{"formula": "lithium gallium telluride (LiGaTe2)", "sg": "R3m", "case": "(11-20) face, 19.8-Å-thick slab", "xc": "PBE", "calculated min. direct gap [eV]": 0.276, "experimental value": "bulk LiGaTe2 (chalcopyrite, I-42d): band gap 2.41 eV (single crystal, 298 K)"}
{"formula": "Sn2Hf2S3Se5", "sg": "Pm", "case": "neutral S monovacancy (site 3 of 3), 24-atom supercell, elemental reference states", "xc": "PBE+D3(BJ)", "remark": "doubtful", "formation energy [eV]": 1.70}
{"formula": "Ta-W-Mo compound Ta2WMo", "sg": "Immm", "case": "(010) face, 9.2-Å-thick slab", "xc": "WC", "DOS near EF (about ±0.2 eV) [states/eV per atom]": 0.769}
{"formula": "cubic antiperovskite Ba3NBi", "case": "C-on-N substitution, C doping level: 14.3%", "xc": "PBEsol", "cell parameter a [Å]": 5.506, "mean distance between the dopant and its 6 nearest neighbours [Å]": 2.807, "relative variation of the volume per atom [%]": 0.649}
{"formula": "In4AlP2As3", "sg": "I-4m2", "case": "(100) surface, 8.4 Å film", "xc": "vdW-DF-cx", "VBM depth below vacuum [eV]": 5.06}
{"formula": "tetragonal zirconium oxysulfide", "case": "As-on-S substitution, substitution level 1/8", "xc": "MACE-MPA-0 (machine-learned potential)", "substitutional energy [eV]": 1.89}
{"formula": "Cu-Al compound CuAl4", "case": "(001)-oriented slab, approx. thickness: 12 Å, orientation: {311} (parent cubic basis), substitution: Sn for outermost Al", "xc": "PBE", "remark": "doubtful", "DOS near EF (about ±0.2 eV) [states/eV per atom]": 0.303}
{"formula": "Li-Mg-Bi compound Li4Mg3Bi", "sg": "Im-3m", "xc": "PET-OMat-S (machine-learned potential)", "ΔHf [eV atom⁻¹]": -0.19}
{"formula": "disilicon dinitride oxide (Si2N2O)", "case": "(110)-oriented slab, ~9 Å thick", "xc": "HSE06@PBE", "calculated band gap Eg [eV]": 5.16}
{"formula": "η-Sn4Au(001) surface", "sg": "Ccce", "case": "13.3-Å-thick slab", "xc": "rev-vdW-DF2", "DOS near EF (about ±0.2 eV) [states/eV per atom]": 0.564}
{"formula": "B19 TiPt", "sg": "Pmma", "xc": "PBEsol", "DOS near EF (about ±0.4 eV) [states/eV per atom]": 1.009}
{"formula": "Hf2TiSiO8", "sg": "P2", "xc": "PET-OMat-S (machine-learned potential)", "atomic volume [A^3/atom]": 12.1}